Computed values

With HSE06-D3(BJ)//r2SCAN+rVV10, we obtain for the etch step (*Si)3Si• + SF6(g) → (*Si)3SiF + SF5(g) (the dangling bond taking F from SF6) on H-covered Si(111) with one adatom bound to each topmost Si (1.15 nm² cell) (remark: its k-points omit Γ, so the gap may be too wide) an E_LUMO − E_vac of the slab (after the step, any gaseous product desorbed) of -3.66 eV. Calculations on the reaction O-SiH3* + H → O-SiH2* + H2 (hydrogen abstraction by a radical; following O-H* + SiH3(NiPr2) → O-SiH3* + HNiPr2; the grafted Si is bonded to one O of the surface) on α-cristobalite SiO₂(101) with a single-silanol surface concentration of 4.9 × 10¹⁴ cm⁻² (1.63 nm² cell) with HSE06-D3(BJ)//r2SCAN+rVV10 yield an E_LUMO of the reacted slab vs. vacuum (any gas-phase product removed) of -3.05 eV.